1. 4H-SiC, fluorine–beryllium complex (FC–BeSi), 4H polytype, charge 0, spin 1/2, on the hexagonal site of Si and the quasi-cubic site of C, about C1 symmetry, nucleus: F with 2 Si at 1.85 Å, part of the defect, 2.58 Å from the atom with the most spin: r²SCAN on HSE06 geometries (remark: this charge is never the stable one; in a test radical the isotropic part was over 25% off the all-electron value) ¹⁹F isotropic hfc constant 1424 MHz, axial component b of the fluorine-19 hyperfine interaction (A∥ = a_iso + 2b) 60.8 MHz
2. rutile GeO2 in P42/mnm, Y on Ge's site, charge +1, spin 1, about C2v symmetry, nucleus: Y with 8 O at 2.04 to 2.85 Å, part of the defect, 2.32 Å from the atom with the most spin: r²SCAN on HSE06 geometries (remark: the isotropic part lacks core polarization) ⁸⁹Y isotropic hyperfine coupling constant 3.77 MHz, anisotropic ⁸⁹Y hyperfine parameter b (A∥ = a + 2b) -0.06 MHz
3. Ti(OMe)4 adsorbed on bare monoclinic ZrO2(-111), coverage 0.75 per nm², intact: ωB97M-V//r²SCAN+rVV10 (remark: not checked against measurements; counts from the monomer, though the vapour can be largely dimers) adsorption energy E_ads (negative = exothermic) -3.88 eV
4. an extra Co atom in amorphous LaAlO3, mean over cells' lowest sites: HSE06 on r²SCAN geometries (remark: not checked against measurements; a learned potential made the glass; an electronic state is unsure) (-1/0) defect level above the top of the valence band 4.91 eV
5. the aqueous oxidation of the Ge-Si bond of Ge(SiH3)(OH)2-SiH3 (a cluster model of SiGe) by HO2⁻, 1 further explicit water, etchant at 1 mol/L, a second alternative to the lowest path found, multistep oxidation: ωB97M-V/C-PCM//B3LYP-D4 (remark: this method missed its lab check; rough, as a constrained structure stands in for a saddle; with so few waters the barrier may be far off; ωB97M-V's barriers for Ge and SiGe are far above those from measured etch rates) free energy of activation ΔG_act (25 °C, max. rise from reactants or any prior minimum) 44.2 kJ/mol
6. tetragonal perovskite BaTiO3, rhodium substituting for barium (RhBa): DD-RSH-CAM (remark: the perfect host is probably unstable at 0 K) E_ZPL (hole capture, initial charge 0) 2.19 eV, E_rel (h⁺ capture at q = 0) 1.88 eV, average phonon energy for hole capture in charge state 0 45 meV, classical hole capture barrier (q = 0) 0.01 eV
7. carbon-containing Σ = 3 (112)[1-10] symmetrical tilt boundary in face-centred cubic Ir, interstitial, 1.38 solute atoms per nm²: LAK + Landauer transport (remark: the same calculation in r2SCAN missed its lab check on pure metals' clean boundaries; may not be converged) solute-induced increase in specific grain boundary resistance -0.025 fΩ m², AR 0.578 fΩ m², mean electron reflection probability 53.1 %, G/A (Landauer) 0.9194 ×10¹⁵ S/m²
8. aqueous cleavage of the Si-N bond of SiCl(OH)2-NHSiH3 (a cluster model of nitride with leftover Cl) by HF with HCl, 3 further explicit waters, etchant at 1 mol/L, its parts already together, associative path: ωB97M-V/SMD//B3LYP-D4 (remark: this method missed its lab check; ωB97M-V's Si-N barriers are far below those from measured etch rates) contribution of the gas-phase electronic energy to Δ‡G at T = 25 °C -61.8 kJ/mol, continuum solvation component of the Gibbs free energy barrier at 25 °C 25.7 kJ/mol, zero-point correction to the Gibbs free energy barrier at 25 °C 18.7 kJ/mol, thermal enthalpy correction to ΔG‡ (excluding ZPE) at 25 °C -1.3 kJ/mol, activation entropy term −TΔS‡ at 25 °C 58.2 kJ/mol